formula & symmetry & system & theory & remark & result \\
\hline
tetragonal Ag₄CuIn & P4/mmm, no. 123 & (110) surface plane, 4.2 Å thick & DFT (r2SCAN) & doubtful & density of states N(E) averaged over approximately E_F ± 0.2 eV 0.384 states/eV per atom \\
monoclinic NiV₂S₄ & C2/m, no. 12 & (001) surface plane, 10.4 Å thick & DFT (PBEsol) & - & density of states N(E) averaged over approximately E_F ± 0.2 eV 0.832 states/eV per atom \\
TiPt₄ & - & film, in (001) orientation,, ≈14-Å-thick layer with the outermost Pt substituted by Ir, indices in the ordered crystal's lattice basis & HISS+SOC & - & density of states N(E) averaged over approximately E_F ± 0.2 eV 0.503 states/eV per atom \\
rhombohedral SrCa₂MgAu₄ & R-3m, no. 166 & (10-10) surface plane, 7.2 Å thick & rMS-RPBEl & doubtful & density of states N(E) averaged over approximately E_F ± 0.2 eV 0.530 states/eV per atom \\
trigonal In₂Sn₇ & P-31m, no. 162 & (10-10) surface plane, 19.7 Å thick & DFT (PBEsol) & doubtful & density of states N(E) averaged over approximately E_F ± 0.2 eV 0.542 states/eV per atom \\
Heusler UNi₂In & - & (110) surface plane, 4.5 Å thick & PBEsol+SOC & - & density of states N(E) averaged over approximately E_F ± 0.2 eV 2.132 states/eV per atom; largest local spin magnetic moment μ_spin 1.712 μ_B; largest magnitude of the atomic orbital moment μ_L 2.505 μ_B \\
tetragonal Ca₆AuAg & I4/mmm, no. 139 & (100) surface plane, 13.0 Å thick & DFT (PBEsol) & - & density of states N(E) averaged over approximately E_F ± 0.2 eV 0.942 states/eV per atom \\
tetragonal HfPd₂Cu & I4/mmm, no. 139 & (100) surface plane, 9.8 Å thick & HISS+SOC & - & density of states N(E) averaged over approximately E_F ± 0.2 eV 0.505 states/eV per atom \\
orthorhombic Sc₃RhGaAl₂Sn₂ & Amm2, no. 38 & (010) surface plane, 12.0 Å thick & hybrid DFT (HSE06) & - & density of states N(E) averaged over approximately E_F ± 0.2 eV 0.315 states/eV per atom \\
TiVS3 & P21/m & (010) surface, 9.7 Å film & DFT (r2SCAN) & - & density of states N(E) averaged over approximately E_F ± 0.2 eV 0.576 states/eV per atom \\
cubic Li₂MgIn & Fm-3m, no. 225 & - & rMS-RPBEl & - & density of states N(E) averaged over approximately E_F ± 0.2 eV 0.301 states/eV per atom; avg. Fermi velocity v_F 10.11 10⁵ m/s \\
orthorhombic Ir₅Rh₄ & Immm, no. 71 & (001) surface plane, 22.8 Å thick & DFT (r2SCAN) & - & density of states N(E) averaged over approximately E_F ± 0.2 eV 1.093 states/eV per atom \\
tetragonal Zr₂CoNiSb₂ & I-42d, no. 122 & (110) surface plane, 8.5 Å thick & r2SCAN+rVV10 & - & density of states N(E) averaged over approximately E_F ± 0.2 eV 0.507 states/eV per atom \\
monoclinic NiGeP₃ & Cc, no. 9 & (010) surface plane, 5.3 Å thick & DFT (r2SCAN) & - & density of states N(E) averaged over approximately E_F ± 0.2 eV 0.530 states/eV per atom \\
TaPd5Al4 & P4/mmm & (110) surface, 6.3 Å film & optPBE-vdW & - & density of states N(E) averaged over approximately E_F ± 0.2 eV 0.415 states/eV per atom \\
hexagonal Ca₃IrIn₃Ge₂ & P-62m, no. 189 & - & SCAN+rVV10 & - & density of states N(E) averaged over approximately E_F ± 0.2 eV 0.597 states/eV per atom \\
trigonal Ti₆Sn₂O & P-3m1, no. 164 & (0001) surface plane, 9.4 Å thick & DFT (r2SCAN) & - & density of states N(E) averaged over approximately E_F ± 0.2 eV 1.236 states/eV per atom \\
CaCo2BP & I4mm & (100) surface, 7.2 Å film & DFT (r2SCAN) & - & density of states N(E) averaged over approximately E_F ± 0.2 eV 0.504 states/eV per atom \\
RuCo2Ni2 & C2/m & - & optPBE-vdW & - & density of states N(E) averaged over approximately E_F ± 0.2 eV 1.423 states/eV per atom; spin polarization near E_F -22.07 %; largest local spin magnetic moment μ_spin 1.438 μ_B \\
tetragonal MoRh₄Pt₄ & I4/mmm, no. 139 & - & MS-B86bl & - & density of states N(E) averaged over approximately E_F ± 0.2 eV 0.930 states/eV per atom \\
orthorhombic ordered CrTeBr₀.₅I₀.₅ & Pmm2, no. 25 & - & r2SCAN+D3(BJ) & - & density of states N(E) averaged over approximately E_F ± 0.2 eV 0.184 states/eV per atom; spin polarization near E_F 67.39 %; largest local spin magnetic moment μ_spin 3.249 μ_B \\
tetragonal RuNi₂Al₃ & P4/mmm, no. 123 & (101) surface plane, 8.4 Å thick & BLYP & - & density of states N(E) averaged over approximately E_F ± 0.2 eV 0.554 states/eV per atom \\
rhombohedral Sc₃Zr₂N₄ & R-3m, no. 166 & (10-11) surface plane, 11.0 Å thick & r2SCAN+SOC & - & density of states N(E) averaged over approximately E_F ± 0.2 eV 0.468 states/eV per atom \\
rhombohedral Ru₃Rh₃Co₂ & R-3m, no. 166 & (11-20) surface plane, 5.3 Å thick & DFT (r2SCAN) & doubtful & density of states N(E) averaged over approximately E_F ± 0.2 eV 1.089 states/eV per atom; spin polarization near E_F -17.90 %; largest local spin magnetic moment μ_spin 2.155 μ_B \\
monoclinic Zr₂Mo₃Ge₄ & P2₁/c, no. 14 & (100) surface plane, 12.8 Å thick & HSEsol & - & density of states N(E) averaged over approximately E_F ± 0.2 eV 0.486 states/eV per atom \\
tetragonal Nb₂W & I4/mmm, no. 139 & - & r2SCAN+SOC & - & density of states N(E) averaged over approximately E_F ± 0.2 eV 0.942 states/eV per atom; avg. Fermi velocity v_F 5.273 10⁵ m/s \\
tetragonal BaIrNiAs₂ & I-4m2, no. 119 & (100) surface plane, 6.0 Å thick & hybrid DFT (HSE06) & - & density of states N(E) averaged over approximately E_F ± 0.2 eV 0.230 states/eV per atom \\
Ag4CuIn3 & P3m1 & (11-20) surface, 4.6 Å film & hybrid DFT (HSE06) & doubtful & density of states N(E) averaged over approximately E_F ± 0.2 eV 0.341 states/eV per atom \\
MnAu4Ag & P4/mmm & - & WC & not the ground state & density of states N(E) averaged over approximately E_F ± 0.2 eV 0.386 states/eV per atom; spin polarization near E_F -21.14 %; largest local spin magnetic moment μ_spin 3.980 μ_B \\
orthorhombic Ag₉Cu & Pmmm, no. 47 & (110) surface plane, 9.3 Å thick & r2SCAN+D3(BJ)-ATM & doubtful & density of states N(E) averaged over approximately E_F ± 0.2 eV 0.398 states/eV per atom \\
hexagonal LaRu & P6₃/mmc, no. 194 & (11-20) surface plane, 9.7 Å thick & DFT (PBEsol) & doubtful & density of states N(E) averaged over approximately E_F ± 0.2 eV 0.671 states/eV per atom \\
tetragonal Sc₂Cu₂In & P4/mbm, no. 127 & (100) surface plane, 3.6 Å thick & hybrid DFT (HSE06) & - & density of states N(E) averaged over approximately E_F ± 0.2 eV 0.861 states/eV per atom \\